{"formula": "tetragonal LaYAl2", "sg": "I4/mmm", "xc": "HSEsol", "theoretical VBM–CBM gap [eV]": 0.00}
{"formula": "tetragonal Ca4AuBi3", "sg": "P4/mmm", "case": "Ag-on-Au substitution (Ag_Au), 1 in every 4 substituted", "xc": "optB88-vdW", "remark": "doubtful", "average DOS within approximately ±0.4 eV of the Fermi level [states/eV per atom]": 0.343}
{"formula": "cubic La4PoTe3", "sg": "Pm-3m", "case": "neutral vacancy on the Te sublattice (V_Te), relative to the pure elements, supercell of 32 atoms", "xc": "r²SCAN", "formation energy [eV]": 4.51}
{"formula": "Te", "sg": "Pm-3m", "case": "(001) surface, 16.2 Å film", "measured": "Te (hexagonal, P3121): work function 4.95 eV", "xc": "LDA", "electron work function [eV]": 4.80}
{"formula": "orthorhombic WSi2C3(010) surface", "sg": "Imm2", "case": "film thickness 9.6 Å", "xc": "PBEsol", "electron work function [eV]": 5.32}
{"formula": "Pt3S2Te2Se2", "case": "sheet", "xc": "HSE06", "remark": "doubtful: it includes the strain energy of another functional's geometry", "E_mix (reference: Pt3S2Se4 and Pt3S2Te4 sheets of the same type) [meV atom⁻¹]": 6.747}
{"formula": "orthorhombic Mg3IrCu(110) surface", "sg": "Cmcm", "case": "film thickness 8.6 Å", "xc": "r2SCAN+SOC", "electron work function [eV]": 3.52}
{"formula": "K2AuIBr4", "sg": "C2/m", "xc": "vdW-DF-cx", "remark": "doubtful", "effective mass of electrons [mₑ]": 0.15}
{"formula": "trigonal InGaPSb", "sg": "P3m1", "xc": "PBEsol", "average volume per atom [Å^3/atom]": 27.0}
{"formula": "Ba3Zn3Ga", "sg": "P-1", "xc": "OFR2", "average DOS within approximately ±0.4 eV of the Fermi level [states/eV per atom]": 0.837}
{"formula": "InAuZrTe3", "sg": "P21/m", "case": "(010) surface, 6.1 Å film", "xc": "HISS", "electron work function [eV]": 5.00}
{"formula": "tetragonal LaRu2Ge2", "sg": "I4/mmm", "xc": "PBEsol", "average DOS within approximately ±0.2 eV of the Fermi level [states/eV per atom]": 0.470}
{"formula": "face-centered cubic platinum", "case": "Mg at a substitutional site (Mg_Pt), 1 in every 27 substituted", "xc": "optB86b-vdW", "average DOS within approximately ±0.4 eV of the Fermi level [states/eV per atom]": 1.354}
{"formula": "tetragonal TiPd2", "sg": "I4/mmm", "case": "Cd-on-Ti substitution (Cd_Ti), doped with 20% cadmium", "xc": "r2SCAN+SOC", "average DOS within approximately ±0.4 eV of the Fermi level [states/eV per atom]": 0.626}
{"formula": "monoclinic Bi2S3O12", "sg": "C2/c", "case": "Zn-on-Bi substitution (Zn_Bi), 1 in every 4 substituted", "xc": "HSE06", "energy of substitution [eV]": 2.10}
{"formula": "tetragonal LuPd4", "sg": "I4/m", "xc": "HISS", "average DOS within approximately ±0.4 eV of the Fermi level [states/eV per atom]": 0.264}
{"formula": "La5NO2Se4", "sg": "C2/m", "xc": "SevenNet-0 (machine-learned potential)", "average volume per atom [Å^3/atom]": 24.0}
{"formula": "WIr8", "sg": "I4/mmm", "xc": "BLYP", "average DOS within approximately ±0.4 eV of the Fermi level [states/eV per atom]": 0.802}
{"formula": "trigonal Ca2MgCu2", "sg": "P-3m1", "case": "Pb-on-Mg substitution (Pb_Mg), 1 in every 6 substituted", "xc": "GAM", "remark": "doubtful: it relaxed to a cell whose proportions differ from the given one's by over 8%", "energy of substitution [eV]": 0.29}
{"formula": "trigonal Ni2AgCuAl6(11-20) surface", "sg": "P3m1", "case": "film thickness 6.2 Å", "xc": "MACE-MPA-0 (machine-learned potential)", "surface energy γ [J/m2]": 1.16}
{"formula": "tetragonal RbGdTe4(100) surface", "sg": "P4/nbm", "case": "film thickness 10.1 Å", "xc": "PBEsol", "IP [eV]": 4.59}
{"formula": "tetragonal Hf5Fe4Cu(101) surface", "sg": "P4/mmm", "case": "film thickness 6.1 Å", "xc": "PBEsol", "average DOS within approximately ±0.2 eV of the Fermi level [states/eV per atom]": 0.840}
{"formula": "monoclinic Sc4CoSb(001) surface", "sg": "C2/c", "case": "film thickness 12.6 Å", "xc": "r2SCAN+rVV10", "surface energy γ [J/m2]": 1.54}
{"formula": "tetragonal Ba2Mn3As2O2(100) surface", "sg": "I4/mmm", "case": "film thickness 5.9 Å", "xc": "MACE-MPA-0 (machine-learned potential)", "remark": "not the ground state", "surface energy γ [J/m2]": 0.50}